diamond(111), with one H on each top C atom, after replacing 1.1 H per nm² by Cl, reaction H(surface) + HCl(g) → Cl(surface) + H2(g), A = 0.88 nm² per surface cell | rev-vdW-DF2//r2SCAN+rVV10 (remark: r2SCAN+rVV10 missed its lab check on metals) | average reaction energy from zero to this coverage: 0.54 eV
initially bare AlN(10-10), after adsorbing 6.5 F per nm², reaction 1/2 F2(g) → F(surface), 0.93 nm² cell | rev-vdW-DF2//r2SCAN+rVV10 (remark: not checked against measurements; a rebuilt layer, which a real surface needn't reach) | average reaction energy from 4.3 per nm² to this coverage: -5.26 eV
initially bare ZrN(100), after replacing 2.4 N per nm² by 2 O each, reaction N(surface) + 2 H2O(g) → 2 O(surface) + NH3(g) + 1/2 H2(g), A = 0.84 nm² per surface cell | RPBE//r2SCAN+rVV10 (remark: not checked against measurements; a rebuilt layer, which a real surface needn't reach) | average reaction energy from zero to this coverage: -1.59 eV | average reaction energy from 1.2 per nm² to this coverage: -1.92 eV
bare Ru(10-10) following bromine adsorption, 17.4 × 10¹⁴ cm⁻² Br added, reaction HBr(g) → Br(surface) + 1/2 H2(g), A = 0.92 nm² per surface cell | rev-vdW-DF2//r2SCAN+rVV10 (remark: r2SCAN+rVV10 missed its lab check; a lower structure may exist; a rebuilt layer, which a real surface needn't reach; its electronic state is in doubt; r2SCAN+rVV10's magnetism here may be an artefact) | average reaction energy from zero to this coverage: -0.72 eV